Simulation summary

Formula, Case, Functional, Remark, Initial-state O 1s binding-energy shift (relative to its element's mean in the defect-free film) [eV], Initial-state O 1s binding-energy shift (relative to the same atom without the defect) [eV]
amorphous InGaZnO4 (cooled at 3 K/ps), "O atom (bonded to 1 In, 1 Ga and 1 Zn; to 2 In and 1 Ga without the defect; 3.49 Å from the defect) at interstitial H (charge +1; as a hydroxyl; nearest metals Zn at 2.5 Å, In at 2.6 Å, Ga at 2.9 Å, Zn at 2.9 Å and Zn at 3.1 Å)", DFT (r2SCAN), "not checked against measurements; a learned potential made the glass; includes a lasting rearrangement of the glass; without the cell's charged background, about 0.2 eV higher per unit of positive charge; with the core hole its sign may differ", -0.33, -0.21